Calculated properties

With rev-vdW-DF2//r²SCAN+rVV10, we obtain for the reaction O-H* + Si(NMe2)4 → O-Si(NMe2)3* + HNMe2 (first ligand exchange) on α-cristobalite SiO2(101) with 4.9 single silanols per nm² (1.63 nm² cell) (remark: not checked against measurements) an energy change on reactant adsorption (adsorbed minus separated) of -0.90 eV, a ΔE from infinitely separated reactants to infinitely separated products of -1.19 eV, a reaction energy ΔE at the best site sampled, with reactants and products at infinite separation of -1.28 eV, a pre-desorption reaction energy E_rxn (vs. separated reactants) of -1.47 eV and a desorption energy of the gaseous byproduct of 0.28 eV.

With RPBE//r²SCAN+rVV10, we obtain for the etch step (*O)2(*SiCl)SiCl + Cl(g) → (*O)(*SiCl)SiCl2 + *O• (Cl• breaking the Si-O back bond, from the Si side; O inserted in two of its back bonds) on (2×1)-reconstructed Si(100) carrying one Cl on every dimer atom (cell area 1.18 nm²) (remark: not checked against measurements; without the halogen atom's spin-orbit coupling) an energy of adsorption before the reaction step (negative if bound) of -0.09 eV.

Calculations on the reaction GeCl2(g) + Cl* → GeCl3* (insertion in a surface bond) at a surface Ge atom on Cl/Ge(111) (surface supercell of 1.25 nm²) with HSE06-D3(BJ)//r²SCAN+rVV10 (remark: not checked against measurements) yield an energy of adsorption before reaction, with negative values for bound states of -0.40 eV and a reaction energy relative to the separated reactants of -0.38 eV.

Calculations on the etch step (*N)2(*NH)SiF + HF(g) → (*N)2SiF2 + *NH2 (HF breaking the Si-N back bond (to *NH)) on a-Si3N4 with 4.3 NH2/nm² and 4.3 NH/nm² (Si center, neighbors before reaction F (1.61 Å), N (1.70 Å), N (1.78 Å) and N (1.82 Å), scission of the 1.70 Å bond, 1.16 nm² cell) with RPBE//r²SCAN+rVV10 (remark: not checked against measurements; a proton is already shared or passed in the adsorbed state; one patch of a glass that a learned potential made; one site of one small amorphous model; the surface is metastable, as it has a lower form) yield an energy change on adsorption of the intact reactant (negative if bound) of -0.40 eV.

With RPBE//r²SCAN+rVV10, we obtain for the etch step (*C)2CH2 + H(g) → (*C)CH3 + *C• (H• breaking the C-C back bond; once the site has reacted with 1 H2) on diamond(111) with every top-layer C capped by a single H (cell area 0.88 nm²) (remark: not checked against measurements) an energy of adsorption before the reaction step (negative if bound) of 0.06 eV.

With RPBE//r²SCAN+rVV10, we obtain for the reaction O-H* + Si2Cl6 → O-Si(SiCl3)Cl2* + HCl (first ligand exchange; SiCl3 = trichlorosilyl) on Si0.5Ge0.5(100) with dimer Si sites terminated by OH and dimer Ge sites by H, in a side-to-side alternating pattern along the row (surface supercell of 1.22 nm²) (remark: not checked against measurements; one random arrangement of the alloy) an energy of adsorption before reaction, with negative values for bound states of 0.60 eV, a reaction energy after desorption of the gaseous product, relative to the separated reactants of 0.07 eV, an overall reaction energy at the best site found, separated reactants to separated products of 0.01 eV, a pre-desorption reaction energy, from separated reactants to adsorbed products of 0.45 eV and a desorption energy E_des (gaseous product) of -0.38 eV.

With HSE06-D3(BJ)//r²SCAN+rVV10, we obtain for the reaction H2Se(g) → SeH* + H* (dissociative adsorption) at the two atoms of one dimer (bare As and bare As) on GaAs (001) (clean, c(4x4) beta reconstruction) (the block's central dimer, A_cell = 1.28 nm²) (remark: not checked against measurements) an energy of adsorption before reaction, with negative values for bound states of -0.33 eV and a reaction energy relative to the separated reactants of 0.53 eV.

Calculations on the reaction GeH4(g) → GeH3* + H* (dissociative adsorption) at the two atoms of one dimer (bare Si and bare Si) on 3C-SiC(001)-2x1, H-covered except at the site (surface supercell of 1.52 nm²) with rev-vdW-DF2//r²SCAN+rVV10 (remark: not checked against measurements) yield an energy of adsorption before reaction, with negative values for bound states of -0.46 eV and a reaction energy relative to the separated reactants of -2.92 eV.

Calculations on the reaction H2 → H* + H* (dissociative adsorption) on unpassivated Ag(111) surface (surface supercell of 1.15 nm²) with r²SCAN+rVV10 (remark: not checked against measurements) yield an energy of adsorption before reaction, with negative values for bound states of -0.04 eV, a reaction energy relative to the separated reactants of 0.53 eV and a ΔE_rxn from the separated reactants to the product, at the most favourable site found of 0.18 eV.

Calculations on the reaction O-H* + Pt(MeCp)Me3 → O-Pt(MeCp)Me2* + CH4 (first ligand exchange) on hydroxylated α-Al2O3(0001), with 15.3 bridging OH per nm² (1.37 nm² cell) with rev-vdW-DF2//r²SCAN+rVV10 (remark: not checked against measurements) yield an energy change on reactant adsorption (adsorbed minus separated) of -0.68 eV, a ΔE from infinitely separated reactants to infinitely separated products of -0.23 eV, a reaction energy ΔE at the best site sampled, with reactants and products at infinite separation of -0.81 eV, a pre-desorption reaction energy E_rxn (vs. separated reactants) of -0.41 eV and a desorption energy of the gaseous byproduct of 0.19 eV.